DFT results

Calculations on SrCoNiAs2 (strontium cobalt nickel arsenide) in I-4m2 with r²SCAN yield a free-carrier plasma frequency of 4.19 eV, a Fermi velocity vF (rms) of 4.85 ×10⁵ m/s, an electrical resistivity times electron MFP of 14.7 ×10⁻¹⁶ Ω m², a smallest intraband plasma frequency of 3.59 eV, a max. plasma freq. of 4.45 eV and a best-axis ρλ of 13.1 ×10⁻¹⁶ Ω m².
Calculations on Ca2Mg3Ag intermetallic in P6_3/mmc with r²SCAN yield a free-carrier plasma frequency of 4.43 eV, a Fermi velocity vF (rms) of 5.24 ×10⁵ m/s, an electrical resistivity times electron MFP of 14.7 ×10⁻¹⁶ Ω m², a smallest intraband plasma frequency of 4.39 eV, a max. plasma freq. of 4.45 eV and a best-axis ρλ of 14.1 ×10⁻¹⁶ Ω m².